DFT results

formula & space group & experiment & theory & result \\
\hline
MgCuZn & I4mm & MgCuZn (phase not stated): bulk modulus 58 GPa & PET-OMAD-S (machine-learned potential) & K$_0$ 74 GPa \\
PtAgZn2 & Fm-3m & - & DFT-HSE06 & density of states N(E) averaged over approximately E$_F$ ± 0.2 eV 0.255 states/eV per atom; avg. Fermi velocity v$_F$ 13.22 10⁵ m/s; shear modulus (VRH average) 31.86 GPa; E$_{VRH}$ 88.64 GPa; elastic tensor component C$_{11}$ 145.7 GPa; elastic tensor component C$_{12}$ 131.0 GPa \\